DFT results

| Compound | Case | Functional | Remark | Result |
|---|---|---|---|---|
| SiHCl2 adsorbed on Si-terminated tetragonal MoSi2(112) precovered with 4.0 N(CH3)2 per nm² | 1.24 nm² cell | rev-vdW-DF2 | - | shortest Si_ads–Si_surf distance 2.36 Å; longest intra-adsorbate Cl-Si bond length 2.10 Å; d_Si–H of the adsorbed species 1.48 Å |
| SiHCl adsorbed on Si-terminated TiSi$_2$(111) (Strukturbericht C54) | - | rev-vdW-DF2 | some starts fell apart, so it may be short-lived | shortest Si_ads–Si_surf distance 2.52 Å; smallest bond length between Si of the adsorbate and Ti of the surface 2.54 Å; d_Si–H of the adsorbed species 1.50 Å; d_Si–Cl of the adsorbed species 2.10 Å |
| SiF2 adsorbed on Ni/Si-terminated NiSi(010) (axes b < a < c) | - | rev-vdW-DF2 | some starts fell apart, so it may be short-lived | shortest Si_ads–Si_surf distance 2.36 Å; longest intra-adsorbate F-Si bond length 1.62 Å |